Computed values

crystal, symmetry, case, theory, work function Φ [eV]
Zr-Pt-Cu compound Zr4PtCu, No. 123, "(1 1 0)-oriented surface, 4.6 Å film", DFT-PBEsol, 3.89
Co-Pt compound CoPt3, No. 123, "(1 1 0)-oriented surface, 5.8 Å film", DFT (r2SCAN), 5.34